First-principles data

| formula | space group | system | method | remark | calculated VBM–CBM gap [eV] |
|---|---|---|---|---|---|
| orthorhombic Ag3Cd | No. 58 | +1% biaxial strain in the (100) plane | GGA-PBEsol | - | 0.00 |
| trigonal Ga5AlP6 | No. 156 | +6.75% shear strain between [0001] and [1-100] | HSE06@PBE | - | 1.68 |
| SnGeSe2 | R-3m | +1% biaxial strain in the (0001) plane, other dimensions held | HSEsol | doubtful: the step to a band edge, which was taken from another method's bands, may not hold here | 0.00 |
| trigonal TiSnSi2O8 | No. 143 | at 4 GPa | r²SCAN | - | 4.33 |